Calculated properties

TiMnB4 in Pbam
functional: DFT-r2SCAN
calculated band gap: 0.0 eV

CrMoO₄ in C2/m, monoclinic
functional: r2SCAN+U
calculated band gap: 1.4 eV

RuSnSi₂As₅ in P1̄, triclinic
functional: r2SCAN+rVV10
calculated band gap: 0.0 eV

ErRu₃O₉ in P3̄m1, trigonal
functional: DFT-r2SCAN
remark: 4f levels left out
calculated band gap: 0.8 eV

Cu₄(SO₄)Se in I4̄, tetragonal
functional: r2SCAN+rVV10
calculated band gap: 1.2 eV

carbon dioxide phase I
functional: DFT-HSE06
calculated band gap: 8.7 eV

NbPdS₃ in P3̄1m, trigonal
functional: r2SCAN+rVV10
calculated band gap: 0.0 eV

ZnSnWO₆ in Pbcn, orthorhombic
functional: r2SCANh
calculated band gap: 4.5 eV

BiRuO₃F in Cc, monoclinic
functional: DFT-HSE06
calculated band gap: 1.4 eV

Ca5ZnO6 in C2/m
functional: DD-RSH-CAM with spin-orbit coupling
calculated band gap: 6.5 eV

ReSi₁₈N₃₀H₁₁ in P1, triclinic
functional: GW (G0W0@r2SCAN)
calculated band gap: 4.9 eV

Os₂HfSi in Fm3̄m, cubic
functional: DFT-HSE06
calculated band gap: 1.1 eV

silicon sesquitelluride in P6₁22, hexagonal
functional: DFT-HSE06
calculated band gap: 2.2 eV
expt.: Si2Te3 (hexagonal, P-31c): band gap 1.89 eV

Ti2MnNi4Sb4 in I-42m
functional: r2SCANh
calculated band gap: 0.0 eV

Lu₃Co₄Tl₃ in Cmmm, orthorhombic
functional: DFT-r2SCAN
calculated band gap: 0.0 eV

LuIrO₄ in P2₁/c, monoclinic
functional: DFT-r2SCAN
calculated band gap: 0.2 eV

LiBa₃RuO₆ in R3̄c, rhombohedral
functional: DFT-HSE06
calculated band gap: 2.9 eV

Tl₂SrAs₂O₇ in C2, monoclinic
functional: DFT-HSE06
calculated band gap: 4.7 eV

Nb2V4O9 in P3c1
functional: DFT-r2SCAN
calculated band gap: 0.2 eV

CrGeO3(OH) in Cc
functional: DFT-HSE06
calculated band gap: 4.1 eV

GeIrO₄ in R3̄m, rhombohedral
functional: DFT-r2SCAN
calculated band gap: 0.0 eV

AgGaSnO₂ in P1, triclinic, without spin polarization
functional: r2SCAN+rVV10
calculated band gap: 0.0 eV

AgSi₂Te₄ in C2, monoclinic, without spin polarization
functional: r2SCAN+rVV10
calculated band gap: 0.0 eV

As9F in R3
functional: DFT-HSE06
calculated band gap: 1.9 eV

Ni2ZrS4 in I41/a
functional: r2SCAN+rVV10
calculated band gap: 0.3 eV

Ag2HfIrO5 in P21
functional: DFT-r2SCAN
calculated band gap: 0.0 eV

Si₃PCl in Pca2₁, orthorhombic
functional: DFT-HSE06
calculated band gap: 2.4 eV

NaN3 in R-3m
functional: GW (G0W0@HSE06)
calculated band gap: 8.3 eV

Ga₂HfO₅ in Cc, monoclinic
functional: DFT-r2SCAN
calculated band gap: 3.2 eV

ordered Ge₀.₆₂₅Si₀.₃₇₅O₂ in P3₁21, trigonal
functional: G0W0 with spin-orbit coupling
calculated band gap: 7.7 eV

CoZn2Si in P4/nmm
functional: DFT-r2SCAN
calculated band gap: 0.0 eV

TiRuS₃ in Pna2₁, orthorhombic
functional: r2SCAN+rVV10
calculated band gap: 0.6 eV